Cs2InSb (P2_1/m, No. 11) by HSE06 hybrid DFT (remark: doubtful) => average electron effective mass 0.61 mₑ
SrRuAl2 (Cmcm, No. 63) by MACE-MPA-0 (machine-learned potential) (remark: without LO-TO splitting) => ω_max(Γ) 313 1/cm
CoAu6Al (P4/mmm, No. 123) by PBEsol+DMFT (remark: not the ground state) => computed electronic band gap 0.00 eV
VTaMnGe (F-43m, No. 216) by r2SCAN meta-GGA (remark: doubtful: a missing or small moment may come from starting with too little spin, or none) => volume per atom 13.9 Å^3/atom
C14H14N4O6 (P-1, No. 2), +3% strain applied along the [100] axis by HISS => computed electronic band gap 4.31 eV
Rb2TlAuH6 (Fm-3m) by PET-MAD-S 1.6 (machine-learned potential) => volume per atom 15.0 Å^3/atom
Co4PtNi (P-6m2, No. 187) by DFT (PBEsol) (remark: doubtful) => magnetocrystalline anisotropy energy (MAE, easy axis positive) 0.099 meV atom⁻¹, magnetocrystalline anisotropy energy density (positive for an easy axis) 1.389 MJ/m³
LuBr3 (P6_3/m, No. 176) by DFT-LDA => average electron effective mass 0.95 mₑ
Sr2Pb2SiGe (Imma, No. 74) by MACE-MPA-0 (machine-learned potential) => heat of formation -0.20 eV per atom
C8H4N2 (P2_1/c, No. 14), at a pressure of 3 GPa by r²SCAN+D3(BJ) => average electron effective mass 1.27 mₑ
Ta5V2 (I4/mmm, No. 139) by DFT (PBEsol) => volume per atom 16.4 Å^3/atom
NaLi4CrO4 (Pmmn) by PBE+U => lattice constant a 6.539 Å, unit-cell parameter b 7.419 Å, cell parameter along the c axis 4.666 Å
CrIn2Se2S2 (Imma), spins alternating (110) planes by HSE06 hybrid DFT => computed electronic band gap 0.00 eV
Hf2FeN (P6_3/mmc, No. 194) by r2SCAN meta-GGA => heat of formation -0.82 eV per atom
MnB2 (P6/mmm, No. 191), -1.2% strain applied along the [0001] axis by HSE06 hybrid DFT => computed electronic band gap 0.00 eV [measured: unstrained MnB2 (P6/mmm): band gap = 0 eV (a metal, no gap)]
Li4CuBr5 (R3m, No. 160) by HSE06 hybrid DFT => computed minimum direct band gap 3.368 eV
Ti2W2C3 (R3m, No. 160) by r2SCAN meta-GGA (remark: doubtful: it includes the strain energy of another functional's geometry) => heat of formation -0.46 eV per atom
Hf2TaWCr8 (P-4m2, No. 115) by MACE-MPA-0 (machine-learned potential) => C44 76.55 GPa, Poisson's ratio ν_H in the Hill approximation 0.343, longitudinal wave velocity of the polycrystalline aggregate 5.113 km s⁻¹, transverse elastic wave velocity in the polycrystal 2.500 km s⁻¹, θ_D from the mean sound velocity 344.2 K
D022-type Ni3Al by r2SCAN meta-GGA => K_0 202 GPa [measured: Ni3Al (Pm-3m): bulk modulus = 174 GPa]
InBiS2 (R-3m, No. 166), (0001) in-plane biaxial strain of +2.4% by HSE06 hybrid DFT => computed electronic band gap 0.00 eV
K3TeO3F3 (R3, No. 146) by r²SCAN+D3(BJ) => computed electronic band gap 3.48 eV
HfNb2MoC4 (C2/m, No. 12) by vdW-DF-C09 => DOS near E_F (about ±0.2 eV) 0.422 states/eV per atom
Ni5Ag2Sb (I4/mmm, No. 139) by MACE-MPA-0 (machine-learned potential) => volume per atom 13.6 Å^3/atom
HP-clinoenstatite MgSiO3 by SCAN0 => computed electronic band gap 7.82 eV [measured: MgSiO3 (enstatite, Pbca): band gap = 8.8 eV (300 K, normal-incidence specular reflectance)]